Computed values

Q: What does r2SCAN meta-GGA give for Ni3RhB2 (C2/m)?
A: The Ni-3d N(EF) per eV per Ni atom is 0.40, the Rh-4d N(EF) per eV per Rh atom is 0.59 and the B-2p N(EF) per eV per B atom is 0.098.

Q: What does r2SCAN meta-GGA give for Al8Sc3La (P3m1)?
A: The La-5d N(EF) per eV per La atom is 0.77, the La-4f N(EF) per eV per La atom is 0.076, the Sc-3d N(EF) per eV per Sc atom is 1.04 and the Al-3p N(EF) per eV per Al atom is 0.25.